With HSE06, we obtain for a defect pair of F at an interstitial site and a Ga vacancy in hexagonal gallium(III) nitride (charge +1, spin 3/2, about C3v symmetry, nucleus: Ga with 4 N at 1.92 to 1.94 Å, 1.92 Å from the atom with the most spin, mean of 6 alike) (remark: a state with opposed spins is lower; the ground state is unsure; the isotropic part lacks core polarization) an A_iso(⁶⁹Ga) of -35.2 MHz and a ⁶⁹Ga anisotropic hyperfine parameter b (A∥ = a + 2b) of 0.37 MHz.